DFT results

Q: What does rev-vdW-DF2 give for atomic N on the Mo(110) surface (the most weakly bound atom of an adsorbed layer of 5.3 N atoms/nm² (3 per cell), with the others left on the surface, most stable site)?
A: The vertical position of N above the clean surface's outermost atoms is 1.22 Å, the distance from the nitrogen atom to its nearest molybdenum neighbor is 1.93 Å, the shortest distance from this nitrogen atom to another nitrogen atom of the layer is 3.38 Å and the Bader effective charge of N is -1.17 e.

Task: estimate the rev-vdW-DF2 result for the transition state for N penetration into the Si-terminated IrSi(011) surface (axes b < a < c, 1.3 N atoms/nm², between its most stable site up to 2.15 Å deep and that 2.15 to 4.3 Å deep) (remark: a whole plane shifted sideways, so it may depend on the slab's size).
Answer: vertical position of N above the clean surface's outermost atoms -4.01 Å, distance from the nitrogen atom to its nearest silicon neighbor 1.68 Å, distance from the nitrogen atom to its nearest iridium neighbor 1.93 Å and Bader effective charge of N -1.65 e

Q: What does rev-vdW-DF2 give for N absorbed interstitially just under the Al-terminated (001) surface of CuAl₂ (θ phase) (weakest-bound of 7 N_ads per cell (9.6 nm⁻²) taken to its lowest-energy site with depth between 2.15 and 4.3 Å, the rest remaining N_ads) (remark: the layer reconstructs the surface, and other reconstructions may be lower; a whole plane shifted sideways, so it may depend on the slab's size; metastable, as a structure with another adatom moved lies lower)?
A: The vertical position of N above the clean surface's outermost atoms is -3.59 Å, the distance from the nitrogen atom to its nearest aluminum neighbor is 1.87 Å, the shortest distance from this nitrogen atom to another nitrogen atom of the layer is 4.83 Å and the Bader effective charge of N is -2.39 e.

Q: What does rev-vdW-DF2 give for one N-for-Si substitution 0.5 Å deep in tetragonal WSi₂(112) with Si termination (optimized geometry has N off its nominal site)?
A: The vertical position of N above the clean surface's outermost atoms is 0.43 Å, the N displacement from the ideal lattice site is 1.83 Å, the distance from the nitrogen atom to its nearest silicon neighbor is 1.73 Å, the distance from the nitrogen atom to its nearest tungsten neighbor is 1.89 Å, the Bader effective charge of N is -1.45 e and the maximum atomic displacement d_max in the host is 0.45 Å.

Q: What does rev-vdW-DF2 give for the transition state for diffusion of N into the stepped Ir(211) surface (1.4 N atoms/nm², between its most stable site on the surface and that up to 2.15 Å deep)?
A: The vertical position of N above the clean surface's outermost atoms is -0.62 Å, the distance from the nitrogen atom to its nearest iridium neighbor is 1.83 Å and the Bader effective charge of N is -0.74 e.

Q: What does rev-vdW-DF2 give for interstitial N in the subsurface of Ni/Si-terminated NiSi(111) (axes b < a < c, the most weakly bound atom of an adsorbed layer of 5.2 N atoms/nm² (4 per cell), with the others left on the surface, most stable site 2.15 to 4.3 Å deep) (remark: the layer reconstructs the surface, and other reconstructions may be lower)?
A: The vertical position of N above the clean surface's outermost atoms is -4.18 Å, the distance from the nitrogen atom to its nearest silicon neighbor is 1.74 Å, the distance from the nitrogen atom to its nearest nickel neighbor is 1.99 Å, the shortest distance from this nitrogen atom to another nitrogen atom of the layer is 5.80 Å and the Bader effective charge of N is -1.83 e.

Task: estimate the rev-vdW-DF2 result for the transition state for diffusion of N into the Ru(0001) surface (1.7 N atoms/nm², between its most stable site up to 2.15 Å deep and that 2.15 to 4.3 Å deep).
Answer: vertical position of N above the clean surface's outermost atoms -2.03 Å, distance from the nitrogen atom to its nearest ruthenium neighbor 1.83 Å and Bader effective charge of N -0.93 e